First-principles data

Q: What does DFT (PBEsol) give for Cl12 Cs1 I2 Rb1 in R-3m, No. 166?
A: The extinction coefficient k at 193 nm is 0.001 and the polarization-averaged long-wavelength refractive index is 2.077.

Task: estimate the DFT (PBEsol) result for Ag5 Au4 In4 Ni3 in P-43m, No. 215 (remark: doubtful).
Answer: extinction coefficient k at 193 nm 1.566